Simulation summary

Compound, Symmetry, System, Functional, Remark, "HR factor, q = +1, starting at the q = +2 geometry"
alpha-quartz SiO2, P3221, "P on Si's site next to P on Si's site, net spin 0 μB at charge +2 and 1 μB at charge +1", HSE06, one charge is never the lowest (negative U); the pair isn't bound at some charges; one vibration describes it poorly; from an extrapolated curve; such values missed their lab check, 93